* Langmuir–Hinshelwood step Al(CH3)(a) + H(a) → Al(a) + CH4(a) on the (10-11) face of Ru: rev-vdW-DF2 (remark: this method missed its lab check; a lower path, on which other bonds change too, may exist) energy barrier measured from the isolated adsorbed reactants 1.72 eV
* H2* + O* -> OH* + H* step on the Mo(111) slab: rev-vdW-DF2 (remark: this method missed its lab check) energy barrier measured from the isolated adsorbed reactants 0.48 eV